crystal  symmetry  system  functional  remark  result
3C-silicon carbide  -  Si_i, total magnetization (μB): 1 for q = +3, 2 for q = +2  HSE06  the spin is unsure; the carrier changes its orbital on the way; depends on the cell's size; such barriers missed their lab check, and real ones can be far lower  activation barrier for capture of an electron at charge +3, Marcus model 0.28 eV
diamond cubic Si  Fd-3m  Au on Si's site next to interstitial vanadium (V, which isn't a vacancy), net spin 1 μB at charge +1 and 2 μB at charge 0  HISS  may be a broken-symmetry spin state; the carrier changes its orbital on the way; such barriers missed their lab check, and real ones can be far lower  activation barrier for capture of an electron at charge +1, Marcus model 1.54 eV; Marcus barrier for valence-band hole capture by the 0 charge state 0.18 eV